- Mg3BN3 (P4/mmm), -1.6% biaxial strain in the (001) plane: MS0 strain energy 5.830 meV/atom, direction-averaged in-plane stress σip (positive for tension) -5.193 GPa
- Ti₂InN (R3m), on the lattice of Hf2InN: HSE theoretical bandgap 0.0 eV; vs experimental value: unstrained Ti2InN (Cr2AlC type, P63/mmc): band gap 0 eV (a metal, no gap)
- V₂PdC (R3m): r²SCAN-L ΔEf -0.5 eV/atom
- Zr₂Ru₃PdSi₃ (Amm2): GGA-PBEsol lowest optical phonon frequency at Γ (imaginary shown as negative) 98.86 cm⁻¹